We ran HSE06 ΔSCF on r2SCAN+rVV10 geometries on an O atom (in C5H7O2; bonded to C, and to C of the surface) of reacted acetylacetone (enol) (split into C5H7O2 (on C) and H (on C)) on bare diamond(100), with symmetric dimers (2×1) (coverage 0.99 per nm²) (remark: not checked against measurements; other products may be lower) and found that its core-level shift (CLS) of O 1s with respect to O bound to C in the free acetylacetone molecule is 0.74 eV. We ran PBEsol ΔSCF on r2SCAN+rVV10 geometries on an O atom (in Cl2MoO2; bonded to Mo, and to 2 Ti of the surface) of reacted MoO2Cl2 (turned into Cl2FMoO2 (with F from the slab, on F and Ti)) on fluorinated anatase TiO2(101) surface holding 5.2 bridging and 5.2 terminal F per nm² (coverage 0.86 per nm²) (remark: not checked against measurements; other products may be lower) and found that its O 1s BE shift (reference: O attached to Mo in MoO2Cl2 vapor) is -1.03 eV. When the O atom (of those within 4 Å) whose 1s level changes most at an O vacancy (charge +2) in amorphous In-Ga-Zn oxide (In:Ga:Zn = 2:3:1) is calculated with LAK ΔSCF on r2SCAN geometries (remark: not checked against measurements; a learned potential made the glass; without the cell's charged background, about 0.2 eV higher per unit of positive charge; some sites include a lasting rearrangement of the glass), the avg. ΔBE(O 1s) (4 sites bonded to 1 In + 2 Ga + 1 Zn, vs. mean O BE of the defect-free film) is 0.37 eV. When an O atom (bonded to 1 H at 0.97 Å and 2 Ga at 1.83 to 1.99 Å; bonded to the added H; 3.1 Å into the amorphous InGa3Zn2O8 from the interface) at Sn on Ga's site with added H (charge +2; 2.3 Å into the amorphous InGa3Zn2O8 from the interface) in a stack of amorphous HfO2 on amorphous InGa3Zn2O8 is calculated with PBEsol ΔSCF on HSE06 geometries (remark: atoms' shifts narrowly missed their lab check; one small model of the interface; includes a wider rearrangement of the stack; atoms move off their sites), the XPS binding-energy shift of O 1s from the same atom's defect-free value is 1.44 eV, the O 1s initial-state shift referenced to the same atom without the defect is 0.61 eV and the final-state contribution to the O 1s core-level shift relative to the same atom without the defect is 0.83 eV. When S replacing N complexed with O replacing N in boron nitride (BN) (space group #216) (charge 0, atom: O with 3 B at 1.46 to 1.58 Å, part of the defect) is calculated with r2SCAN ΔSCF (remark: such values missed their lab check), the O 1s binding energy minus that of oxygen substituting for nitrogen in charge state +1 is -2.42 eV, the initial-state O 1s binding-energy shift with respect to the O_N defect with charge +1 is -2.78 eV and the final-state relaxation contribution to the O 1s BE shift (reference: O on the N sublattice at charge +1) is 0.36 eV. When an O atom (bonded to 3 W at 2.01 to 2.19 Å; 3.2 Å from the defect's centre; 1.1 Å outside the electrode's outer plane) at La on Hf's site (2.7 Å into the monoclinic HfO2(010) from the electrode's outer plane) in a stack of W(110)/m-HfO2(010)/W(110) MIM structure with 5.6 added oxygen atoms per nm² is calculated with r2SCAN ΔSCF (remark: atoms' shifts narrowly missed their lab check; one small model of the interface; includes a wider rearrangement of the stack; atoms move off their sites; the shift's zero is unsure by a few tenths of an eV), the binding-energy shift of the O 1s photoelectron line from its mean position in defect-free m-HfO2(010) at 3–5.5 Å from the metal is -0.48 eV. When an O atom (bonded to 2 Si at 1.60 to 1.64 Å with an angle of 123°; 2.7 Å from the defect's centre; 2.3 Å into the amorphous SiO2 from the interface) at interstitial H (charge -1; 4.5 Å into the amorphous SiO2 from the interface) in a stack of a-Al2O3-coated a-SiO2 is calculated with r2SCAN ΔSCF on HSE06 geometries (remark: atoms' shifts narrowly missed their lab check; one small model of the interface), the XPS binding-energy shift of O 1s from the same atom's defect-free value is -0.90 eV. When an O atom (bonded to 3 Hf at 2.03 to 2.11 Å; 2.5 Å from the defect's centre; 3.4 Å into the amorphous HfO2 from the interface) at interstitial O (charge -2; 2.8 Å into the amorphous HfO2 from the interface) in a stack of amorphous HfO2 on amorphous SiO2 is calculated with HSE06 ΔSCF (remark: atoms' shifts narrowly missed their lab check; one small model of the interface; includes a wider rearrangement of the stack; atoms move off their sites), the XPS binding-energy shift of O 1s from the same atom's defect-free value is -0.13 eV. When an O atom (of a hydroxyl; neighbours Ga at 1.93 Å (which has 5 O), Zn at 2.18 Å (5 O), Zn at 2.24 Å (5 O); H at 0.971 Å; 0.97 Å from the defect) at interstitial H (charge +1; as a hydroxyl; nearest metals Ga at 2.3 Å, Zn at 2.6 Å, Zn at 2.6 Å, Ga at 3.0 Å and Zn at 3.3 Å) in amorphous Ga-Zn oxide (Ga:Zn = 2:1) is calculated with r2SCAN ΔSCF (remark: a learned potential made the glass; without the cell's charged background, about 0.2 eV higher per unit of positive charge), the O 1s core-level binding energy shift relative to the O average in the defect-free film is 1.64 eV. When an O atom (of a hydroxyl; neighbours In at 2.08 Å (which has 5 O), Ga at 2.13 Å (5 O), In at 2.36 Å (6 O); H at 0.965 Å; 0.97 Å from the defect) at interstitial H (charge -1; as a hydroxyl; nearest metals Ga at 2.5 Å, Ga at 2.7 Å, In at 2.7 Å, In at 2.7 Å and Zn at 2.8 Å) in amorphous In-Ga-Zn oxide (In:Ga:Zn = 1:4:1) is calculated with LAK ΔSCF on r2SCAN geometries (remark: a learned potential made the glass; metals trap two of the electrons, and in HSE06 such forms are almost never as stable as charge +1; includes a lasting rearrangement of the glass; without the cell's charged background, about 0.2 eV higher per unit of positive charge), the O 1s core-level binding energy shift relative to the O average in the defect-free film is 1.37 eV. We ran r2SCAN ΔSCF on an O atom (neighbours Zn at 2.01 Å (which has 4 O), In at 2.09 Å (5 O), In at 2.14 Å (6 O), Zn at 2.16 Å (3 O); 2.92 Å from the defect) at an O vacancy with one H 2.8 Å away (charge -1; as H on metal; the missing O was bonded to 2 Ga and 2 Zn; the metals nearest to the vacant site are Ga at 1.5 Å, Ga at 1.6 Å, Zn at 2.5 Å, Zn at 2.8 Å and Ga at 3.6 Å) in low-density a-InGaZnO4 model with ρ = 5.24 g·cm⁻³ (remark: not checked against measurements; a learned potential made the glass; metals trap two of the electrons, and in HSE06 such forms are almost never as stable as charge +1; without the cell's charged background, about 0.2 eV higher per unit of positive charge) and found that its O 1s core-level binding energy shift relative to the O average in the defect-free film is -0.51 eV. We ran LAK ΔSCF on r2SCAN geometries on an O atom (neighbours Ga at 1.98 Å (which has 5 O), In at 2.19 Å (4 O), In at 2.26 Å (6 O), In at 2.30 Å (5 O); 2.63 Å from the defect) at an O vacancy holding one H (charge +1; as H on metal; the missing O was bonded to 3 In and 1 Ga; nearest metals In at 2.1 Å, In at 2.1 Å, Ga at 2.4 Å, In at 2.6 Å and In at 3.6 Å) in a-In-Ga-O (cation ratio In:Ga = 3:1) (remark: not checked against measurements; a learned potential made the glass; without the cell's charged background, about 0.2 eV higher per unit of positive charge) and found that its O 1s core-level binding energy shift relative to the O average in the defect-free film is 0.36 eV. When a random atom in amorphous In-Zn oxide (In:Zn = 5:1) (defect-free) is calculated with HSE06 ΔSCF on r2SCAN geometries (remark: not checked against measurements; a learned potential made the glass), the average O 1s chemical shift from the mean oxygen binding energy in the defect-free film (56 sites) is -0.02 eV, the ΔBE(O 1s) relative to the O mean in the defect-free film (min of 56 sites) is -0.82 eV, the highest of 56 site-resolved oxygen 1s binding-energy shifts, with the oxygen mean in the defect-free film taken as zero is 0.58 eV, the site-to-site variation (1σ) in the O 1s core-level shift across 56 sites is 0.31 eV, the O 1s core-level binding energy shift relative to the O average in the defect-free film, averaged over the 3 sites bonded to 2 In and 2 Zn is -0.11 eV and the avg. ΔBE(O 1s) (17 sites bonded to 3 In, vs. mean O BE of the defect-free film) is -0.17 eV. When an added O atom (bonded to 2 Si at 1.61 to 1.65 Å with an angle of 137°; 0.8 Å into the Si from the Si/SiO2 interface at the channel's upper face) at interstitial O (charge 0; 0.8 Å into the Si from the Si/SiO2 interface at the channel's upper face) in a stack of HfO2/SiO2/Si(001) is calculated with r2SCAN ΔSCF on HSE06 geometries (remark: atoms' shifts narrowly missed their lab check; one small model of the interface; includes this model's interface dipole), the ΔBE of O 1s (reference: mean line inside the a-SiO2 on top of the channel, defect absent) is -1.10 eV. We ran r2SCAN ΔSCF on an O atom (neighbours Ga at 1.80 Å (which has 4 O), Zn at 1.91 Å (4 O), Ga at 1.97 Å (4 O); 2.47 Å from the defect) at interstitial H (charge -1; as H on metal; nearest metals Ga at 1.6 Å, Zn at 2.1 Å, In at 2.8 Å, Zn at 3.0 Å and Zn at 3.2 Å) in amorphous phase of In-Ga-Zn-O with 1:2:1 cation stoichiometry (remark: not checked against measurements; a learned potential made the glass; usually not the lowest form at this charge; without the cell's charged background, about 0.2 eV higher per unit of positive charge) and found that its O 1s core-level binding energy shift relative to the O average in the defect-free film is -0.22 eV. We ran r2SCAN ΔSCF on r2SCAN+rVV10 geometries on an O atom (in C4CoO4; bonded to C; O-C 1.14 Å; one of 2 alike) of reacted Co2(CO)8 (split into 2 × C4CoO4 (on Cu)) on bare Cu(111) slab (coverage 1.14 per nm²) (remark: not checked against measurements; other products may be lower; a charge-transfer final state, so the main line may lie higher) and found that its ΔEB(O 1s) + Φ(adsorbate-free surface), relative to the average over 6 O bonded to C in gaseous Co2(CO)8 is -2.06 eV and its final-state (screening) part of the O 1s shift (relative to O bonded to C in gaseous Co2(CO)8, a mean over 6 such atoms, after adding the adsorbate-free surface's work function) is -1.79 eV.